DFT results

t-HfO2 (001) slab in vacuum (P42/nmc, 6 cation layers), indexed using lattice constants 3.6 × 3.6 × 5.2 Å, O-to-N exchange, 1 × (3 O out, 2 N in) per face per lateral cell of 25 Å² by r2SCAN+rVV10 (remark: not checked against measurements; the film left that phase as it relaxed, and what it became depends on the search) → percentage change from bulk in the separation of cation layers 1 and 2 (labelled from the surface inwards, mean of upper and lower faces) -4.9 %, percentage change from bulk in the separation of cation layers 2 and 3 (labelled from the surface inwards, mean of upper and lower faces) 0.2 %, percentage change from bulk in the separation of cation layers 3 and 4 (labelled from the surface inwards, mean of upper and lower faces) 1.4 %
free-standing (100) slab of nonpolar orthorhombic (Pbcn) Hf0.5Zr0.5O2 with 6 cation layers, -3% equibiaxial strain, adsorbate-free, plane-by-plane Hf/Zr alternation, hkl relative to a 4.9 × 5.7 × 5.2 Å cell by r2SCAN+rVV10 (remark: this method missed its lab check; the film left that phase as it relaxed, and what it became depends on the search) → percentage change from bulk in the separation of cation layers 1 and 2 (labelled from the surface inwards, mean of upper and lower faces) -12.1 %, percentage change from bulk in the separation of cation layers 2 and 3 (labelled from the surface inwards, mean of upper and lower faces) 9.9 %, percentage change from bulk in the separation of cation layers 3 and 4 (labelled from the surface inwards, mean of upper and lower faces) -10.4 %